Calculated properties

Task: estimate the r²SCAN+rVV10 result for a disordered solid solution of Sn₀.₈₅₇W₀.₁₄₃S₂ [P3̄m1].
Answer: mixing energy 18.2 meV/atom, interaction parameter 0.446 eV per shared site, net spin moment 0.03 μB/atom, density 4.69 g/cm³ and volume above Vegard's law 1.6 %

Q: What does DFT-r2SCAN give for a disordered solid solution of V₀.₂₅Fe₀.₇₅ [Im3̄m]?
A: The mixing energy is -60.6 meV/atom, the interaction parameter is -0.323 eV per shared site, the net spin moment is 1.42 μB/atom, the density is 7.55 g/cm³ and the volume above Vegard's law is -1.0 %.

Task: estimate the DFT-r2SCAN result for a disordered solid solution of Ti₂GaC₀.₂₅N₀.₇₅ [P6₃/mmc].
Answer: mixing energy -9.9 meV/atom, interaction parameter -0.211 eV per shared site, density 5.69 g/cm³ and volume above Vegard's law -0.1 %

Q: What does DFT-r2SCAN give for a disordered solid solution of (In₀.₇₅La₀.₂₅)₂O₃ [Ia3̄]?
A: The mixing energy is 69.4 meV/atom, the interaction parameter is 0.926 eV per shared site, the density is 6.72 g/cm³ and the volume above Vegard's law is 0.0 %.

Q: What does DFT-r2SCAN give for a disordered solid solution of ScPd₂Sn₀.₂₅Al₀.₇₅ [Fm3̄m]?
A: The mixing energy is -0.9 meV/atom, the interaction parameter is -0.019 eV per shared site, the density is 7.82 g/cm³ and the volume above Vegard's law is 0.1 %.

Q: What does DFT-r2SCAN give for a disordered solid solution of (Y₀.₇₅Gd₀.₂₅)₂O₃ [Ia3̄]?
A: The mixing energy is 1.4 meV/atom, the interaction parameter is 0.019 eV per shared site, the net spin moment is 0.00 μB/atom, the density is 5.71 g/cm³ and the volume above Vegard's law is 0.0 %.

Q: What does DFT-r2SCAN give for a disordered solid solution of Zr₅Ge₀.₇₅Sb₂.₂₅ [P6₃/mcm]?
A: The mixing energy is 3.9 meV/atom, the interaction parameter is 0.055 eV per shared site, the net spin moment is 0.01 μB/atom, the density is 7.44 g/cm³ and the volume above Vegard's law is 0.1 %.

Task: estimate the DFT-r2SCAN result for a disordered solid solution of La₂Bi₀.₄₆₇Te₀.₅₃₃O₂ [I4/mmm].
Answer: mixing energy 18.9 meV/atom, interaction parameter 0.381 eV per shared site, density 6.78 g/cm³ and volume above Vegard's law 1.1 %

Task: estimate the DFT-r2SCAN result for a disordered solid solution of SrTi₀.₇₅Ru₀.₂₅O₃ [Pm3̄m].
Answer: mixing energy -13.2 meV/atom, interaction parameter -0.352 eV per shared site, net spin moment 0.10 μB/atom, density 5.46 g/cm³ and volume above Vegard's law -0.3 %

Task: estimate the r²SCAN+U result for a disordered solid solution of NiMn₀.₂₅Rh₀.₇₅F₆ [R3̄].
Answer: mixing energy 0.6 meV/atom, interaction parameter 0.026 eV per shared site, net spin moment 0.44 μB/atom, density 4.65 g/cm³ and volume above Vegard's law 0.0 %

Task: estimate the DFT-r2SCAN result for a disordered solid solution of AgGaSSe [I4̄2d].
Answer: mixing energy 5.0 meV/atom, interaction parameter 0.040 eV per shared site, density 5.18 g/cm³ and volume above Vegard's law -0.2 %

Q: What does DFT-r2SCAN give for a random alloy of Ba3VPO8 [R-3m]?
A: The mixing energy is 1.9 meV/atom, the interaction parameter is 0.048 eV per shared site, the density is 5.19 g/cm³ and the volume above Vegard's law is 0.0 %.